Calculated properties

An In atom (neighbours O at 2.04, 2.14, 2.28, 2.41 and 2.58 Å; H at 1.78 Å; nearest metal In at 3.14 Å; 1.78 Å from the defect) at an O vacancy holding one H (charge -1; as H on metal; the missing O was bonded to 2 In and 1 Zn; nearest metals Zn at 1.4 Å, Ga at 1.5 Å, In at 2.4 Å, Zn at 2.9 Å and Zn at 3.5 Å) in a-InGaZnO4 cooled at a rate of 3 × 10¹² K/s was studied in LAK on r2SCAN geometries (remark: such values missed their lab check, which had only other elements; a learned potential made the glass; metals trap two of the electrons, and in HSE06 such forms are almost never as stable as charge +1), where its ¹¹⁵In nuclear quadrupole coupling constant (C_Q) equals -325 MHz and its electric field gradient asymmetry parameter equals 0.81.